| Crystal | Space group | System | Functional | Result |
|---|---|---|---|---|
| cubic CdNaP | F4̄3m | cell parameters taken from NaCdAs | r2SCAN | mean NN distance 2.834 Å; mean distance between the phosphorus site and the 8 closest atoms 2.834 Å |
| Ni7Ge | Fm-3m | +2.4% biaxial strain in the (001) plane | r2SCAN+rVV10 | mean atomic volume 10.9 Å³/atom |
| cubic SnPtZn | F4̄3m | - | r2SCAN | ρ(300 K) 8.2 uOhm cm |
| rhombohedral WMoHfC₂ | R3m | - | PBEsol | mean atomic volume 12.4 Å³/atom |